Simulation summary

With r2SCAN+rVV10, we obtain for EtSH adsorbed on hydroxylated monoclinic HfO2(001), with 7.6 bridging OH per nm² (coverage 0.95 per nm², intact) a shortest bond from adsorbate S to surface Hf of 2.87 Å and a shortest H···S hydrogen-bond distance (surface O-H donor) of 2.53 Å.